Simulation summary

Crystal  Symmetry  Method  Result
VTi  Pm, no. 6  r2SCAN meta-GGA  nearest neighbours (Ti–V) 2.62 Å; nearest neighbours (V–V) 2.65 Å
MnCuCsSe$_{3}$  P2$_{1}$/m, no. 11  r2SCAN+rVV10  states at the Fermi level 0.50 per eV per atom
CaBiGa2O6  R3  r2SCAN shifted to the HSE06 gap  calculated onset above band gap 0.35 eV; onset of direct absorption at 10 per μm 1.42 eV; direct absorption at 589 nm 1.0 per μm; efficiency of an ideal solar cell 0.5 μm thick by direct absorption 17.7 %
cubic double perovskite TaAlSr$_{2}$O$_{6}$  -  r2SCAN meta-GGA  field gradient Vzz (Sr) 0.00 ×10²¹ V/m²; field gradient Vzz (Al) 0.00 ×10²¹ V/m²; field gradient Vzz (Ta) 0.00 ×10²¹ V/m²; field gradient Vzz (O) 2.11 ×10²¹ V/m²; field gradient's asymmetry (O) 0.00; quadrupole coupling size (O) 1.31 MHz